otherwise clean 2×1-reconstructed Si(001) under an in-plane strain of +1.5%, reaction Cl* + H* → HCl(g) (recombinative desorption) at neighbouring atoms of two dimers in one row (Si-Cl and Si-H), 2.44 nm² supercell; HSE06-D3(BJ)//r2SCAN+rVV10 (remark: r2SCAN+rVV10 missed its lab check on barriers; no saddle was found); activation energy Ea 2.73 eV